| compound | space group | functional | colour CIELAB (L*) | colour CIELAB (a*) | colour CIELAB (b*) | colour CIELAB (C*) |
|---|---|---|---|---|---|---|
| Pd5In | P-62m | DFT (r2SCAN) | 82 | 0.00 | 4 | 4 |
| Rh2CuSn4 | R-3m, #166 | DFT (r2SCAN) | 78 | 3 | -2 | 3 |
| Mg2CuN | Cmcm | DFT (r2SCAN) | 74 | 8 | 8 | 11 |
| MgAu2Al | Fm-3m, #225 | DFT (r2SCAN) | 93 | -3 | -1 | 3 |
| ScNiAuZn | F-43m | DFT (r2SCAN) | 78 | 0.00 | 10 | 10 |
| Sr3PdSn3Ge2 | P-62m, #189 | DFT (r2SCAN) | 77 | 2 | 0.00 | 2 |
| CuTiS3 | Pnma | DFT (r2SCAN) | 68 | -4 | -2 | 4 |
| Hf2PdAu6 | C2/m, #12 | DFT (r2SCAN) | 76 | 1 | 2 | 2 |
| LaScSi3 | Cmcm, #63 | DFT (r2SCAN) | 78 | 0.00 | 11 | 11 |
| MgTi2Ir3 | P4/mmm, #123 | DFT (r2SCAN) | 77 | 2 | -1 | 2 |
| LuTiSi | P4/nmm, #129 | DFT (r2SCAN) | 76 | 0.00 | -3 | 3 |
| Ti2PTe | R3m, #160 | DFT (r2SCAN) | 70 | -1 | -1 | 1 |